First-principles data

* hydroxylated alpha-phase Al2O3 (0001) with 15.3 × 10¹⁴ bridging OH groups per cm², surface O atom (bonded to H and 2 Al, and to Mo of the adsorbate; donating 2 H bonds to O; level with the adsorbate-free surface's top heavy atom; one of 2 alike) beside the adsorbed product of the step O-H* + MoOCl4 → O-MoOCl3* + HCl, surface coverage 0.73 nm⁻²: r2SCAN+rVV10 (remark: the product may have lower forms) internuclear distance of the oxygen-hydrogen bond 0.98 Å, distance from O to its nearest bonded Al neighbour 1.88 Å, O-Al bond length (max) 1.97 Å, r(O_surf–Mo_ads) 2.30 Å, H-to-acceptor separation in the shortest hydrogen bond donated to oxygen 2.05 Å
* hydroxylated α-cristobalite SiO2(101) (single silanols, 4.9 OH/nm²), O atom (in Cl3H3HfO4Ta; bonded to H and Ta) of the adsorbed product of the step Ta-O-H* + HfCl4 → Ta-O-HfCl3* + HCl (earlier: TaCl5 binds at O-H and loses Cl as HCl, then H2O replaces the grafted group's Cl with OH, releasing HCl (four times)), surface coverage 0.61 nm⁻²: r2SCAN+rVV10 (remark: the product may have lower forms) internuclear distance of the oxygen-hydrogen bond 0.96 Å, internuclear distance of the oxygen-tantalum bond 1.86 Å, height h above the top non-H atom of the adsorbate-free slab 2.5 Å
* pristine monoclinic HfO2(-111), O atom (bonded to H and C, and to Hf of the surface; donating an H bond to O) of intact adsorbed MeOH, surface coverage 0.76 nm⁻²: r2SCAN+rVV10 internuclear distance of the oxygen-hydrogen bond 1.06 Å, internuclear distance of the oxygen-carbon bond 1.43 Å, adsorbate–substrate bond distance d(O–Hf) 2.22 Å, H···O hydrogen-bond length (as donor) 1.45 Å, height h above the top non-H atom of the adsorbate-free slab 0.7 Å
* Mo(110) slab with a p(2×1) array of O adatoms in threefold-coordinated hollows (½ monolayer), O atom (bonded to H and C; donating an H bond to O) of intact adsorbed acetic acid, surface coverage 0.89 nm⁻²: r2SCAN+rVV10 internuclear distance of the oxygen-hydrogen bond 1.04 Å, internuclear distance of the oxygen-carbon bond 1.29 Å, H···O hydrogen-bond length (as donor) 1.51 Å, height h above the top non-H atom of the adsorbate-free slab 2.3 Å
* amorphous InGaZnO4 with a surface OH density of 6.9 nm⁻², surface O atom (bonded to H, and to Zr of the adsorbate; accepting an H bond from O, donating an H bond to O; 1.5 Å below the adsorbate-free surface's top heavy atom) beside the adsorbed product of the step O-Zr(NEtMe)3* + H2O → O-Zr(NEtMe)2(OH)* + HNEtMe (earlier: Zr(NEtMe)4 binds at O-H and loses NEtMe as HNEtMe), surface coverage 0.86 nm⁻²: r2SCAN+rVV10 (remark: one small patch, and a learned potential made the glass; the surface is metastable, as it has a lower form; the product may have lower forms) internuclear distance of the oxygen-hydrogen bond 0.98 Å, r(O_surf–Zr_ads) 2.03 Å, H···O hydrogen-bond length (as donor) 1.92 Å, H-to-acceptor distance in the hydrogen bond received from oxygen 2.20 Å
* Si(100)-(2×1), with one OH and one H on each dimer, and every OH on the same side of the row, surface O atom (bonded to H and Si, and to Hf of the adsorbate; donating an H bond to O; level with the adsorbate-free surface's top heavy atom) beside intact adsorbed HfI4, coverage 0.85 per nm²: r2SCAN+rVV10 internuclear distance of the oxygen-hydrogen bond 1.00 Å, internuclear distance of the oxygen-silicon bond 1.77 Å, r(O_surf–Hf_ads) 2.17 Å, H···O hydrogen-bond length (as donor) 1.78 Å